Computed values

1. acetic acid adsorbed on bare α-quartz SiO2(0001), closed by siloxane bridges, undissociated, 0.70 molecules/nm²: r2SCAN+rVV10 (remark: not checked against measurements) adsorbate binding energy Eb (more negative = stronger binding) -0.37 eV
2. Zn-for-Sn substitution in suspended single-layer SnS with puckered (phosphorene-like) structure: r2SCAN+rVV10 (remark: one charge is never the lowest in HSE06 (negative U); such values missed their lab check) (0/1-) defect level above the top of the valence band 1.92 eV, (0/1-) defect level below the bottom of the conduction band -0.05 eV, ε(0/-1) − E_vac -3.03 eV, (1-/2-) defect level above the top of the valence band 2.00 eV, (1-/2-) defect level below the bottom of the conduction band -0.13 eV, ε(-1/-2) − E_vac -2.95 eV
3. Al-doped polar orthorhombic Hf₀.₅Zr₀.₅O₂ (Pca2₁) with Al on 6.25% of cation sites and charge-compensating vacancies on 1.56% of O sites, (001) film, -2% biaxial strain, Hf₁₅Zr₁₅Al₂O₆₃ SQS cell, homogeneous polarization switching via Pbcm with O crossing the cation planes: LDA (remark: not checked against measurements) polarization switching barrier 119.9 meV per formula unit, energy difference between the reversed and initial states at fixed dopant positions 13.9 meV per formula unit, spontaneous polarisation along c, taken as half the switched charge 71.4 μC/cm2
4. amorphous mixed oxide of indium, gallium and zinc in the atomic proportions 1:3:2, O atom (bonded to 2 Ga and 1 Zn at 1.82 to 1.98 Å), undefected host, quenched structure no. 4: HSE06 on r2SCAN geometries (remark: such values missed their lab check; a learned potential made the glass) ¹⁷O quadrupole coupling C_Q (eQV_zz/h) 4.86 MHz
5. wurtzite-structure ZnO with 50% of its cation sites occupied by Mg, (0001)-oriented film at -1% biaxial strain, single Zn₂₄Mg₂₄O₄₈ special quasirandom structure, monodomain: GGA-PBEsol (remark: not checked against measurements) stress-form piezoelectric constant (e33) 1.31 C m⁻², stress-form piezoelectric constant (e31) -0.68 C m⁻², stress-form piezoelectric constant (e15) -0.50 C m⁻², substrate-clamped piezoelectric coefficient (e31,f) -1.35 C m⁻²
6. amorphous Al2O3 on amorphous Si3N4, N atom (bonded to 2 Si at 1.69 to 1.79 Å and 2 Al at 1.88 to 1.94 Å; 0.4 Å into the amorphous Si3N4 from the interface) in a stack: HSE06 ΔSCF (remark: atoms' shifts narrowly missed their lab check; one small model of the interface) ΔEB(N 1s) referenced to the average line position inside the a-Si₃N₄ layer 0.74 eV
7. NNb (P6̄m2), copper diffusing by the vacancy mechanism, substitutional on the N site, paired with V_N: RPBE on r2SCAN geometries (remark: the same calculation in r2SCAN missed its lab check) activation energy of diffusion at a fixed vacancy concentration 1.84 eV
8. clean Si(001)-2x1, reaction H2O(g) → OH* + H* (dissociative adsorption) at the two atoms of one dimer (bare Ge and bare Ge), slab model with a 2.36 nm² lateral cell: HSE06-D3(BJ)//r2SCAN+rVV10 (remark: r2SCAN+rVV10 missed its lab check on barriers; the adsorbed state is at another site) ΔE‡ (from the adsorbed state) 1.21 eV
9. amorphous mixed oxide of indium, gallium and zinc in the atomic proportions 5:1:6, O atom (bonded to 2 In and 2 Zn; 3.36 Å from the defect) at an O vacancy holding one H (charge -1; as H on metal; the missing O was bonded to 2 In and 2 Zn; nearest metals Zn at 2.0 Å, Zn at 2.1 Å, In at 2.1 Å, In at 2.3 Å and In at 3.7 Å): r²SCAN (remark: not checked against measurements; a learned potential made the glass; metals trap two of the electrons, and in HSE06 such forms are almost never as stable as charge +1; includes a lasting rearrangement of the glass; without the cell's charged background, about 0.2 eV higher per unit of positive charge; with the core hole its sign may differ) O 1s BE shift (initial state only) vs. mean O BE of the defect-free film 0.22 eV, initial-state chemical shift of the O 1s XPS binding energy from the same atom's defect-free value 0.08 eV
10. isolated neutral P–Pd atom pair, classical trajectories on the repulsive branch of the lowest potential curve found, at the stated c.m. energy: scalar-relativistic r2SCAN (remark: not checked against measurements) transport cross section at 100 eV 3.60 Å², transport cross section at 300 eV 2.30 Å², transport cross section at 1000 eV 1.19 Å², transport cross section at 3000 eV 0.575 Å²
11. [Co(C₃H₁₀N₂)(H₂O)₄]2+ in water, octahedral, quartet, ligand bound by 2 amine N; ligand, in any protonation state: 1,3-diaminopropane: ωB97M-V/SMD//B3LYP-D4 with no outer waters lowest Wiberg bond order from Co to the ligand's amine N 0.22, highest Wiberg bond order from Co to the ligand's amine N 0.23, Wiberg bond index between cobalt and the aqua ligand 0.14
12. NH₂NH* → NH₂N* + H* on W(110): harmonic transition-state theory on optB88-vdW//rev-vdW-DF2 (remark: the same calculation in rev-vdW-DF2 missed its lab check on barriers) log10 of the forward rate coefficient in s⁻¹ at 200 °C 3.3, log10 of the forward rate coefficient in s⁻¹ at 300 °C 5.1, log10 of the forward rate coefficient in s⁻¹ at 400 °C 6.4, log10(k_rev/s⁻¹) at 300 °C, per site at unit coverages -1.6
13. the gas-phase reaction GeF4(NH3) → GeF4 + NH3: ωB97M-V//PBE0-D3(BJ) (remark: not checked against measurements) BDE_298 70.1 kJ mol⁻¹, Gibbs free energy change of the reaction at 298 K and 1 bar 30 kJ mol⁻¹, Gibbs free energy change of the reaction at 500 K and 1 bar 2 kJ mol⁻¹, Gibbs free energy change of the reaction at 700 K and 1 bar -25 kJ mol⁻¹
14. Cu₂O(100) with 5.6×10¹⁴ cm⁻² bridging OH (copper native oxide model), reaction HfCl4 → HfCl3* + Cl* (with one of the surface's OH pulled off it and onto the Hf), 1.43 nm² of surface per supercell: rev-vdW-DF2//r2SCAN+rVV10 (remark: r2SCAN+rVV10 missed its lab check on barriers; a lower path may exist) barrier height measured from the adsorbed state 0.54 eV, energy of the transition state with respect to the separated reactants -0.81 eV
15. isolated neutral Mn–Br atom pair, minimum-energy electronic state among those found: scalar-relativistic r2SCAN E(HOMO) at a distance of 1.2 Å -5.02 eV, E(HOMO) at a distance of 1.3 Å -4.93 eV, E(HOMO) at a distance of 1.4 Å -4.71 eV, E(HOMO) at a distance of 1.5 Å -4.50 eV, E(HOMO) at a distance of 1.6 Å -4.35 eV, E(HOMO) at a distance of 1.8 Å -4.24 eV
16. MoHO₂I* → MoO₂I* + H* on Mo(110): harmonic transition-state theory on rev-vdW-DF2 (remark: this method missed its lab check on barriers) log10 of the forward rate coefficient in s⁻¹ at 200 °C 9.3, log10 of the forward rate coefficient in s⁻¹ at 300 °C 10.0, log10 of the forward rate coefficient in s⁻¹ at 400 °C 10.5
17. cubic O₃Y₂, hafnium incorporated on the yttrium sublattice, charge +1, on the Y site with 6 O at 2.25 to 2.33 Å, atom: Y with 6 O at 2.26 to 2.37 Å, 3.5 Å from the defect: r2SCAN ΔSCF (remark: such values missed their lab check, which had only other elements) Y 3d XPS chemical shift vs. the equivalent site in the defect-free crystal 0.37 eV, Y 3d core-level shift with respect to the site-averaged pristine bulk value 0.45 eV, Y 3d BE shift due to initial-state effects, relative to the same lattice site in the pristine bulk 0.37 eV, final-state term of the Y 3d CLS (referenced to the equivalent site in the defect-free bulk) 0.00 eV
18. the aqueous cleavage of the Si-O bond of Si(OSiH3)2Cl-OSiH3 (a cluster model of SiO2) by HF with H3O⁺, 3 further explicit waters, etchant at 1 mol/L, its parts already together, associative path: r2SCAN-D4/SMD//B3LYP-D4 (remark: this method missed its lab check; the change with temperature is unreliable) log10 of the pseudo-first-order Eyring rate constant per bond in s⁻¹ at 80 °C and 1 mol/L preassociated etchant 0.3
19. reaction Rh(cod)(Cp)* + O* → Rh(cyclo[CCHCHCHCH])(cod)* + OH* on Rh(111) precovered with 5.1 O per nm², 1.57 nm² cell, cod: 1,5-cyclooctadiene: rev-vdW-DF2 (remark: this method missed its lab check on clean surfaces' barriers; the barrier may be too high, as the path starts above the reactants' lowest state; a lower path, on which other bonds change too, may exist) ΔE‡ from the separately adsorbed reactants 1.30 eV
20. AlIr (Pm3̄m), isolated [100] wire in vacuum, 0.48 nm in diameter,, 4 atoms per unit cell, composition Al₂Ir₂: RPBE on rescaled r2SCAN geometries (remark: not checked against measurements) formation energy per atom relative to the parent bulk crystal at 0 K 1.667 eV atom⁻¹, excess energy per unit nominal surface area at 0 K 2.32 J m-2
21. a-Al₂O₃ with an OH site density of 7.2 sites/nm², Mo(CO)6 adsorbed on a full inhibitor layer of butylamine (bound by BuNH2 + OH* → C4H10N* + H2O; 3.6 per nm²), 1.11 nm² slab cell, gas phase at 10 Pa: transition-state theory on ωB97M-V//r2SCAN+rVV10 (remark: not checked against measurements; one patch of a glass that a learned potential made; the slab has a lower form; with estimated vibrations) base-10 logarithm of the equilibrium fractional coverage of the intact adsorbate at 250 °C, without reactions -7.3
22. CH₃CH₂C(O)CHCCHC* → CH₃CHC(O)CHCCHC* + H* on Ru(0001): RPBE//rev-vdW-DF2 Ea from the adsorbed reactant 0.53 eV
23. a-InGaZnO₄ obtained at a quenching rate of 3 K ps⁻¹, O atom (bonded to 2 In and 1 Ga; 2.71 Å from the defect) at an O vacancy holding one H (charge -1; as H on metal; the missing O was bonded to 2 In and 1 Zn; nearest metals Zn at 1.4 Å, Ga at 1.5 Å, In at 2.4 Å, Zn at 2.9 Å and Zn at 3.5 Å): HSE06 on r2SCAN geometries (remark: such values missed their lab check; a learned potential made the glass; metals trap two of the electrons, and in HSE06 such forms are almost never as stable as charge +1) ¹⁷O quadrupole coupling C_Q (eQV_zz/h) 6.11 MHz
24. the aqueous reaction SiF2(NHSiH3)2 + H2O → SiH3(NH2) + SiF2(OH)(NHSiH3), undissociated molecules at 1 mol/L in pure water, no explicit solvent: PBE0-D3(BJ)/SMD//B3LYP-D4 (remark: checked against only a few measurements) reaction free energy at 25 °C -29.5 kJ mol⁻¹
25. isolated neutral C–Sn atom pair, lowest-lying state found, central collision (b = 0), energy in the centre-of-mass frame: scalar-relativistic ωB97M-V (remark: not checked against measurements) classical turning point at 1 eV 1.550 Å, classical turning point at 3 eV 1.470 Å, classical turning point at 10 eV 1.312 Å, classical turning point at 30 eV 1.105 Å, classical turning point at 100 eV 0.848 Å, classical turning point at 300 eV 0.634 Å
26. amorphous mixed oxide of indium, gallium and zinc in the atomic proportions 3:1:2, O atom (neighbours Ga at 1.85 Å (which has 5 O), Zn at 1.97 Å (4 O), Zn at 2.02 Å (4 O), In at 2.25 Å (4 O); 2.87 Å from the defect) at an O vacancy (charge 0; the missing O was bonded to 2 In and 1 Ga; nearest metals In at 1.5 Å, In at 1.6 Å, Ga at 2.9 Å, Ga at 3.1 Å and In at 3.4 Å): r2SCAN with a full core hole (remark: such values missed their lab check; a learned potential made the glass; it may ionize in a larger cell; includes a lasting rearrangement of the glass) O K-edge absorption onset shift relative to the same atom without the defect -0.72 eV, O K-edge absorption centroid shift relative to the same atom without the defect -0.02 eV
27. Au atom occupying an Ta site in amorphous Ru₃₇Ta₃₇N₂₆, mean value over the sites sampled: RPBE on r2SCAN geometries (remark: not checked against measurements; a learned potential made the glass; only 1 site gave a value; sites were chosen for an easy hop of the host's atom) impurity–vacancy binding energy with a neighboring V_Ta (positive values mean attraction) -0.19 eV, hopping barrier to a neighbouring vacant Ta site 0.76 eV, vacancy-assisted diffusion activation energy measured from the Ta self-diffusion value (difference of migration barriers, less the binding to the vacancy) -0.62 eV
28. otherwise Cl-covered Si(001)-2×1, reaction GaCl3(g) → GaCl2* + Cl* (dissociative adsorption) at the two atoms of one dimer (bare Si and bare Si), 2.36 nm² cell: transition-state theory on r2SCAN+rVV10 (remark: this method missed its lab check on barriers; the saddle may be that of another motion) log10 of the reaction rate per free site in s⁻¹ from the gas at 1 Torr and 600 °C 4.2, log10 of the reaction rate per free site in s⁻¹ from the gas at 1 Torr and 800 °C 3.7, log10 of the reaction rate per free site in s⁻¹ from the gas at 1 Torr and 1000 °C 3.4, log10(k/s⁻¹) from the adsorbed state at 400 °C 9.2, log10(k/s⁻¹) from the adsorbed state at 600 °C 10.0, log10(k/s⁻¹) from the adsorbed state at 800 °C 10.6
29. amorphous In-Ga-Zn oxide (In:Ga:Zn = 5:1:3), O atom (bonded to 2 In and 2 Zn; 3.29 Å from the defect) at an O vacancy holding two H (charge +2; as one H on metal and a hydroxyl; the missing O was bonded to 2 In and 1 Zn; nearest metals In at 2.0 Å, In at 2.1 Å, Zn at 2.3 Å, In at 3.2 Å and Zn at 3.3 Å): LAK on r2SCAN geometries (remark: such values missed their lab check; a learned potential made the glass) ¹⁷O quadrupole coupling C_Q (eQV_zz/h) 2.19 MHz
30. the gas-phase reaction AlMeCl2 + HF → AlFCl2 + CH4: CCSD(T)//PBE0-D3(BJ) ΔH_rxn at 298 K -165.9 kJ mol⁻¹
31. wurtzite OZn, oxygen interstitial, charge +1, spin 1/2, about C1 symmetry, nucleus: Zn with 4 O at 1.91 to 2.07 Å, 2.07 Å from the atom with the most spin: DD-PBE0 on HSE06 geometries (remark: the isotropic part lacks core polarization) ⁶⁷Zn isotropic hyperfine interaction A_iso -8.82 MHz, axial hyperfine parameter b(⁶⁷Zn) (where A∥ = a + 2b) 2.30 MHz
32. gas-phase electron-impact dissociative ionization HO₂ + e⁻ → O⁺ + OH + 2e⁻, parent molecule: hydroperoxyl radical: CCSD(T)//ωB97X-D3(BJ) (remark: not checked against measurements) thermochemical threshold at 0 K 16.21 eV